[r2SCAN] monoclinic ZrO2 (#14) (remark: doubtful: it includes the strain energy of another functional's geometry): ΔH_f = -3.80 eV/atom; vs experiment: formation enthalpy = -258.2 kcal/mol (baddeleyite)
[PBE] Cr2NCl (#156) (remark: doubtful: it includes the strain energy of another functional's geometry): ΔH_f = -0.27 eV/atom
[PBE+D3(BJ)] Bi2SSeTe (R3m), sheet, 1 layer: ΔH_f = -0.30 eV/atom
[PET-OMat-S (machine-learned potential)] SnGeSeTe (P21/m) (remark: doubtful: it includes the strain energy of another functional's geometry): ΔH_f = -0.21 eV/atom
[r2SCAN] TiCrO4 (Pmn21) (remark: doubtful: it includes the strain energy of another functional's geometry): ΔH_f = -2.67 eV/atom
[SCAN] ordered Ba3Si0.5Ge0.5O5 (#121) (remark: doubtful: it includes the strain energy of another functional's geometry): ΔH_f = -3.01 eV/atom
[MACE-MPA-0 (machine-learned potential)] cubic spinel ZnGa2O4: ΔH_f = -1.94 eV/atom
[r2SCAN] ordered GeTe0.75Se0.25 (#160): ΔH_f = -0.05 eV/atom
[PET-OMat-S+D3(BJ) (machine-learned potential)] SnMoS4 (P-6m2): ΔH_f = -0.53 eV/atom
[PET-OMAD-S (machine-learned potential)] BeCdSn2P4 (#82): ΔH_f = -0.14 eV/atom
[r2SCAN] ordered Ta1.5Nb0.5O5 (#8): ΔH_f = -3.02 eV/atom
[PBEsol] ordered Sn0.5Si0.5C (#44) (remark: doubtful: it includes the strain energy of another functional's geometry): ΔH_f = 0.74 eV/atom